orthorhombic TmCl2F (space group Immm, #71); r²SCAN+rVV10; D_calc 4.56 g cm⁻³; decomposition energy ΔE_d (compound minus competing phases) 35 meV/atom
tetragonal HfTi2As (space group P42/n, #86); PBEsol; D_calc 8.44 g cm⁻³; decomposition energy ΔE_d (compound minus competing phases) 72 meV/atom; electronic DOS g(E_F) 0.76 per eV per atom
K6Si2O7 (space group P21/c); r2SCAN; D_calc 2.63 g cm⁻³; decomposition energy ΔE_d (compound minus competing phases) -27 meV/atom; cohesion energy 4.66 eV/atom
orthorhombic KGd2CuS4 (space group Cmcm, #63); r2SCAN; D_calc 4.86 g cm⁻³; decomposition energy ΔE_d (compound minus competing phases) -28 meV/atom; cohesion energy 4.97 eV/atom
MnW17Se36 (space group Amm2); HSE06+D3; D_calc 9.67 g cm⁻³
tetragonal LaMg6Sn2 (space group P4/mmm, #123); r2SCAN; D_calc 3.87 g cm⁻³; decomposition energy ΔE_d (compound minus competing phases) 48 meV/atom; cohesion energy 2.59 eV/atom; electronic DOS g(E_F) 0.35 per eV per atom
monoclinic Bi3AsS6 (space group P21/m, #11); r²SCAN+rVV10; D_calc 5.78 g cm⁻³; decomposition energy ΔE_d (compound minus competing phases) 71 meV/atom; cohesion energy 3.23 eV/atom
Ca3InP3 (space group Pnma); r2SCAN; D_calc 3.23 g cm⁻³; decomposition energy ΔE_d (compound minus competing phases) -15 meV/atom; cohesion energy 3.86 eV/atom; vs measured: density = 3.25 g/cm³ (orthorhombic, X-ray density)
monoclinic CdAl4As4S (space group Cm, #8); r2SCAN; D_calc 3.96 g cm⁻³; cohesion energy 3.58 eV/atom
hexagonal CaCd4O5 (space group P-6m2, #187); r2SCAN; D_calc 6.10 g cm⁻³; decomposition energy ΔE_d (compound minus competing phases) 65 meV/atom; cohesion energy 3.65 eV/atom
Mg3P2 (space group Ia-3); r²SCAN+rVV10; D_calc 2.08 g cm⁻³; decomposition energy ΔE_d (compound minus competing phases) -207 meV/atom; cohesion energy 3.32 eV/atom; vs measured: density = 2.055 g/cm³
Ca16MnV15O48 (space group P-1); r²SCAN+U; D_calc 4.31 g cm⁻³; decomposition energy ΔE_d (compound minus competing phases) 13 meV/atom
tetragonal CaSnSe2 (space group P4/mmm, #123); r²SCAN+rVV10; D_calc 4.98 g cm⁻³; decomposition energy ΔE_d (compound minus competing phases) 24 meV/atom; cohesion energy 4.15 eV/atom; electronic DOS g(E_F) 0.00 per eV per atom
triclinic V6O11 (space group P-1, #2); r²SCAN+U; D_calc 4.65 g cm⁻³; decomposition energy ΔE_d (compound minus competing phases) 0 meV/atom
monoclinic Zn2Ge2SbAs3 (space group C2, #5); r²SCAN+rVV10; D_calc 5.47 g cm⁻³; decomposition energy ΔE_d (compound minus competing phases) 21 meV/atom; cohesion energy 3.08 eV/atom
monoclinic Sr8Hf7GeN16 (space group C2/m, #12), no spin; r²SCANh; D_calc 8.29 g cm⁻³
HfTaB3 (space group Cmcm); r2SCAN; D_calc 12.51 g cm⁻³; decomposition energy ΔE_d (compound minus competing phases) 18 meV/atom; cohesion energy 7.56 eV/atom; electronic DOS g(E_F) 0.14 per eV per atom
hexagonal Hf2GeN (space group P63/mmc, #194); PBEsol; D_calc 12.37 g cm⁻³; decomposition energy ΔE_d (compound minus competing phases) 77 meV/atom; electronic DOS g(E_F) 0.35 per eV per atom
orthorhombic CrSn7O16 (space group Immm, #71); r²SCANh; D_calc 6.77 g cm⁻³; decomposition energy ΔE_d (compound minus competing phases) 29 meV/atom
hexagonal RbLa2Se3 (space group P63/mmc, #194); r2SCAN; D_calc 5.17 g cm⁻³; decomposition energy ΔE_d (compound minus competing phases) 20 meV/atom; cohesion energy 4.83 eV/atom; electronic DOS g(E_F) 0.32 per eV per atom
tetragonal CdBeTe2 (space group I-42d, #122); r²SCAN+rVV10; D_calc 5.63 g cm⁻³; decomposition energy ΔE_d (compound minus competing phases) 18 meV/atom; cohesion energy 3.03 eV/atom
trigonal La9Co2In3 (space group P-3m1, #164); r2SCAN; D_calc 6.50 g cm⁻³; decomposition energy ΔE_d (compound minus competing phases) 29 meV/atom; cohesion energy 4.05 eV/atom; electronic DOS g(E_F) 0.84 per eV per atom
tetragonal HfTaSe (space group P4/nmm, #129); r²SCAN+D4; D_calc 12.03 g cm⁻³; decomposition energy ΔE_d (compound minus competing phases) 35 meV/atom; electronic DOS g(E_F) 0.65 per eV per atom
monoclinic Y2RhZn (space group P21/m, #11); r2SCAN; D_calc 6.45 g cm⁻³; decomposition energy ΔE_d (compound minus competing phases) 8 meV/atom; cohesion energy 4.43 eV/atom; electronic DOS g(E_F) 0.70 per eV per atom